Simulation summary

| compound | system | functional | remark | result |
|---|---|---|---|---|
| bare Al(111) | band of the torsion of CH3 bonded to N (one mode per cell) at the reacting site after the step SiMe3(NMe2) → SiMe3* + NMe2*, 1.1 nm² cell | PBEsol | not checked against measurements; the product may have lower forms | IR band intensity per simulation cell (electric field along the surface normal) 0.6 km/mol |
| tetragonal rutile stannic oxide | C_O center, spin-polarized, total moment 0 μB at charge state +4 and 1 μB at charge state +3, not the lowest-energy structure but a metastable one at charge state +3 | DD-r2SCAN | it has rearranged away from the named sites; one charge is never the lowest (negative U); the same atoms are lower as another defect; an unsure charge correction | configuration-coordinate difference ΔQ between the q = +4 and q = +3 equilibrium geometries 3.26 amu^½ Å; max. atomic displacement, +4/+3 0.21 angstrom |